First-principles data

r2SCAN+rVV10 gives the (001) surface of Sn4S5 (I4/m, No. 87) an E_vac − E_F of 4.7 eV.